## thallium(I) tricyanomethanide (P-1, #2)
r²SCAN results
remark: without LO-TO splitting
top optical phonon: 2286 cm⁻¹